Computed values

## bare Ru(10-10) surface, bis(ethylcyclopentadienyl)ruthenium adsorbed on a full inhibitor layer of aniline (bound by aniline → C6H6N* + ½ H2; 3.3 per nm²), 0.92 nm² supercell
r2SCAN+rVV10 results
remark: crowded by its periodic images; r2SCAN+rVV10's magnetism here may be an artefact
shortest distance from the molecule's H to an inhibitor's C: 2.43 angstrom
height of the precursor's Ru relative to the undisturbed layer's topmost non-H atom: 1.6 angstrom
net Bader charge on the adsorbed molecule: -0.02 e

## bare Cu(111) surface, tricarbonyl(trimethylenemethane)ruthenium adsorbed on a full inhibitor layer of thiophene (bound by thiophene → C4H3S* + ½ H2; 4.7 per nm²), less one molecule per cell,, 1.48 nm² supercell
r2SCAN+rVV10 results
remark: the inhibitors move aside, over an unknown barrier
shortest distance from the molecule's H to an inhibitor's C: 2.44 angstrom
height of the precursor's Ru relative to the undisturbed layer's topmost non-H atom: 1.9 angstrom
net Bader charge on the adsorbed molecule: -0.04 e

## amorphous SiO2 with 4.1 OH per nm², tris(tert-butoxy)(hydroxy)silane adsorbed on a full inhibitor layer of (dimethylamino)trimethylsilane (bound by SiMe3(NMe2) + H* → SiC3H9* + C2H7N; 2.8 per nm²), 1.45 nm² cell
r2SCAN+rVV10 results
remark: one patch of a glass that a learned potential made; the slab has a lower form
shortest distance from the molecule's H to an inhibitor's C: 2.50 angstrom
height of the precursor's Si relative to the undisturbed layer's topmost non-H atom: 2.0 angstrom
net Bader charge on the adsorbed molecule: -0.01 e

## bare TiN(100), bis(ethylcyclopentadienyl)ruthenium adsorbed on a full inhibitor layer of pyrrole (bound by pyrrole → C4H4N* + ½ H2; 3.9 per nm²), 1.78 nm² cell
r2SCAN+rVV10 results
remark: its electronic state is in doubt
shortest distance from the molecule's H to an inhibitor's C: 2.62 angstrom
height of the precursor's Ru relative to the undisturbed layer's topmost non-H atom: 2.0 angstrom
net Bader charge on the adsorbed molecule: 0.01 e